Simulation summary

r2SCAN gives Sc2NiPt (space group P4/mmm) an E_form of -0.89 eV per atom.